Computed values

Calculations on an isolated pair of neutral Ti and V atoms (lowest electronic state found, spin-unrestricted) with scalar-relativistic r²SCAN yield an expectation value of the S² operator with the atoms 0.2 Å apart of 0.76, an expectation value of the S² operator with the atoms 0.25 Å apart of 0.76, an expectation value of the S² operator with the atoms 0.3 Å apart of 0.77, an expectation value of the S² operator with the atoms 0.35 Å apart of 0.77, an expectation value of the S² operator with the atoms 0.4 Å apart of 0.77 and an expectation value of the S² operator with the atoms 0.45 Å apart of 0.77.

Calculations on a single gas-phase pair of neutral Sc atoms (lowest electronic state found, unrestricted calculation) with scalar-relativistic r²SCAN yield an expectation value of the S² operator with the atoms 0.5 Å apart of 0.00, an expectation value of the S² operator with the atoms 0.6 Å apart of 0.00, an expectation value of the S² operator with the atoms 0.7 Å apart of 0.00, an expectation value of the S² operator with the atoms 0.8 Å apart of 2.00, an expectation value of the S² operator with the atoms 0.9 Å apart of 1.00 and an expectation value of the S² operator with the atoms 1 Å apart of 6.01.